Computed values

RPBE//r2SCAN+rVV10 gives the removal of one surface atom as AlI3(g) on I/RuAl(110) with 8.0 I atoms nm⁻² adsorbed on the originally clean surface (periodic surface cell, 1.00 nm² in area) (remark: not checked against measurements; an upper bound; r2SCAN+rVV10's magnetism here may be an artefact) a minimum removal energy over the sites sampled, any ligands coming from the surface of 1.06 eV.
r2SCAN+rVV10 predicts that the removal of one surface atom as Ge(g) on Ge(100)-p(2×2) + 12.5 O/nm², adsorbed on the bare buckled-dimer surface (periodic surface cell, 1.28 nm² in area) (remark: not checked against measurements; a rebuilt layer, which a real surface needn't reach; an upper bound) has a minimum removal energy over the sites sampled, any ligands coming from the surface of 5.34 eV.
HSE06//r2SCAN+rVV10 predicts that the removal of one surface atom as InH(g) on H/InP(110) with 2.7 H atoms nm⁻² adsorbed on the originally clean surface (periodic surface cell, 1.47 nm² in area) (remark: not checked against measurements; an upper bound) has a minimum removal energy over the sites sampled, any ligands coming from the surface of 3.72 eV.
rev-vdW-DF2//r2SCAN+rVV10 predicts that the removal of one surface atom as SiCl(g) on OH/H-terminated Si(100)-(2×1), one OH and one H per dimer with the OH all on one side of the row, with 2.5 OH per nm² replaced by Cl (periodic surface cell, 1.18 nm² in area) (remark: not checked against measurements; an upper bound) has a minimum removal energy over the sites sampled, any ligands coming from the surface of 5.74 eV.
HSE06//r2SCAN+rVV10 gives the removal of one surface atom as SiF4(g) on OH/4H-SiC(0001) (one adsorbate on each top Si) after OH → F substitution at 6.1 nm⁻² (periodic surface cell, 0.98 nm² in area) (remark: not checked against measurements; an upper bound; on the hexagonally stacked one of this polytype's two terraces; the starting surface has a lower form) a minimum removal energy over the sites sampled, any ligands coming from the surface of 8.84 eV.
HSE06//r2SCAN+rVV10 gives the removal of one surface atom as NH3(g) on F/NH-terminated β-Si₃N₄(0001) (6.0 F/nm², 6.0 NH/nm²) after adsorption of 0.7 HF/nm² (periodic surface cell, 1.50 nm² in area) (remark: not checked against measurements; an upper bound) a minimum removal energy over the sites sampled, any ligands coming from the surface of 7.08 eV.
r2SCAN+rVV10 predicts that the removal of one surface atom as HfF4(g) on rearranged form of bare monoclinic HfO2(001), after replacing 11.4 O per nm² by 2 F each (1.05 nm² cell) (remark: not checked against measurements; a rebuilt layer, which a real surface needn't reach; an upper bound) has a minimum removal energy over the sites sampled, any ligands coming from the surface of 6.56 eV.
RPBE//r2SCAN+rVV10 gives the removal of one surface atom as AlCl(g) on Cl-covered Al(100) at a coverage of 6.3 Cl atoms/nm², starting from the clean surface (periodic surface cell, 1.27 nm² in area) (remark: not checked against measurements; a rebuilt layer, which a real surface needn't reach; an upper bound) a minimum removal energy over the sites sampled, any ligands coming from the surface of 1.47 eV.
HSE06//r2SCAN+rVV10 gives the removal of one surface atom as GeCl(g) on Cl-terminated Si₀.₅Ge₀.₅(100)-(2×1) (one Cl per dimer atom) after adsorption of 13.1 O atoms/nm² (periodic surface cell, 1.23 nm² in area) (remark: not checked against measurements; a rebuilt layer, which a real surface needn't reach; an upper bound; its electronic state is in doubt; one random arrangement of the alloy) a minimum removal energy over the sites sampled, any ligands coming from the surface of 4.89 eV.
HSE06//r2SCAN+rVV10 predicts that the removal of one surface atom as TiF4(g) on anatase TiO₂(101) following replacement of oxygen by fluorine on the bare surface, 5.2 O/nm² removed and 2 F added per O (periodic surface cell, 1.16 nm² in area) (remark: not checked against measurements; an upper bound) has a minimum removal energy over the sites sampled, any ligands coming from the surface of 2.64 eV.
rev-vdW-DF2//r2SCAN+rVV10 predicts that the removal of one surface atom as GaF3(g) on hydroxylated β-Ga₂O₃(010) (starting terminal/bridging OH = 5.8/5.8 nm⁻²) with F substituting for OH at a coverage of 8.7 F nm⁻² (periodic surface cell, 1.37 nm² in area) (remark: not checked against measurements; a rebuilt layer, which a real surface needn't reach; an upper bound) has a minimum removal energy over the sites sampled, any ligands coming from the surface of 4.31 eV.
RPBE//r2SCAN+rVV10 gives the removal of one surface atom as CuCl(g) on Cl-covered Cu(110) at a coverage of 2.8 Cl atoms/nm², starting from the clean surface (periodic surface cell, 0.72 nm² in area) (remark: not checked against measurements; an upper bound) a minimum removal energy over the sites sampled, any ligands coming from the surface of 2.77 eV.